First-principles data

r2SCAN on r2SCAN+rVV10 geometries predicts that an F atom (bonded to C, and to Hf of the surface) of intact adsorbed CF2 on hydroxylated monoclinic HfO2 (-111) facet with 2.3 terminal OH and 2.3 μ-OH groups per nm² (adsorbed at a surface density of 0.76 × 10¹⁴ per cm²) (remark: at best metastable, as a reacted form is lower; a bond of the surface opens) has a ground-state QTAIM charge of F of -0.68 e, a Bader charge of F with the core hole (hole charge included) of 0.03 e and a change in adsorbate Bader electron population from the ground state to the core-hole state (overestimates electron transfer) of 0.30.